First-principles data

Compound  Case  Method  Remark  Result
otherwise H-covered cubic SiC(001)-2×1 (3C polytype)  reaction SiHCl3(g) → SiCl3* + H* (dissociative adsorption) at the two atoms of one dimer (bare Si and bare Si), 1.52 nm² supercell  rev-vdW-DF2//r2SCAN+rVV10  not checked against measurements  adsorption energy before reaction (negative if bound) -0.47 eV; reaction energy (from the separated reactants to the product) -2.66 eV
C-type Sc2O3  point defect Au_Sc, Wyckoff position 24d, coordinated by 6 O at an average distance of 2.12 Å  HSE06  a charge may not be stable  zero phonon line (hole capture at charge -1) 3.14 eV; relaxation energy (hole capture at charge -1) 1.32 eV; mean phonon energy (hole capture at charge -1) 63 meV; lower bound on the Huang Rhys factor (hole capture at charge -1) 20.8; classical barrier to nonradiative capture (hole capture at charge -1) 0.63 eV; emission peak if radiative (hole capture at charge -1) 1.82 eV
tetragonal (P42/nmc) phase of HfO2 doped with Ca on 6.25% of cation sites, with 3.12% of the O sites vacant for charge compensation  +2% biaxial strain relative to the polar phase's (001) plane, lowest-energy orientation for this phase, one Hf30Ca2O62 SQS cell  HSE06 on r2SCAN+rVV10 geometries  the same calculation in r2SCAN+rVV10 missed its lab check; the tetragonal cell is distorted, and is tetragonal only on average  energy relative to the polar Pca21 film 3.6 meV per formula unit
gaseous NiHCl2I  -  r2SCAN-D4//ωB97X-D3(BJ)  spin-contaminated; a species has a lower, rearranged form  energy of the triplet relative to the singlet -0.2 kJ/mol